Calculated properties

[HSE06] Hg2SiSe4 (I-42m): volume per atom = 28 Å^3/atom
[r2SCAN+U+rVV10] yttrium tungsten oxide Y3WO7 (Cmcm): K0 = 181 GPa
[PBEsol, Reuss's bound at 300 K] Sc-Al compound Sc2Al (P63/mmc): Reuss lower bound on the bulk modulus at T = 300 K from GGA-PBEsol = 71.0 GPa
[r2SCAN+U] bismuth nickel technetium oxide Bi2NiTcO6 (C2/c): K0 = 123 GPa
[a fit to the RPA's screening (on r2SCAN's bands)] langbeinite-type Cs2Ca2Be3F12: screening parameter μ = 1.38 Å⁻¹
[r2SCAN+U] magnesium iron vanadium oxide Mg14FeVO16 (Pmmm): volume per atom = 9 Å^3/atom
[r2SCAN] Fe-Ga compound Fe4Ga (I4/m): formation enthalpy = 0.0 eV/atom
[r2SCANh] Ruddlesden–Popper Sr3Sn2O7 (Cmc21): ε∞ = 3.60, lowest optical phonon frequency at Γ = 78 cm-1, highest phonon frequency at Γ with the non-analytical term correction = 777 cm-1
[an optimally tuned hybrid (PBE-based, with a spin-orbit correction)] cesium strontium iodide (Cmcm): computed direct–fundamental bandgap difference (optimally tuned hybrid functional) = 0.21 eV
[HSE06] SrCa(O2)2 (P4/mmm): computed Eg = 4.8 eV
[r2SCAN+rVV10] Ba-Au-Zn compound Ba2Au3Zn (Imm2): formation enthalpy = -0.7 eV/atom
[r2SCAN] HfTa2N (P4/nmm): calculated density = 15.23 g/cm3, decomposition energy (negative if stable) = 54 meV/atom, cohesive energy = 7.68 eV/atom, N(EF) = 0.58 per eV per atom
[r2SCAN] Rh2Si (Pnma): net spin moment = 0.0 μB/atom
[r2SCAN] calcium zinc oxide Ca4ZnO5 (R-3m): net spin moment = 0.0 μB/atom
[r2SCAN+U] scandium chromium oxide ScCrO4 (Cmmm): K0 = 201 GPa
[Meep, on r2SCAN with the gap of HSE06] Cu4FeGe2S7 (C2): wire grid polarizer contrast ratio at 248 nm = 29.8 dB, wire-grid transmission for the passed polarisation at 248 nm = 45 %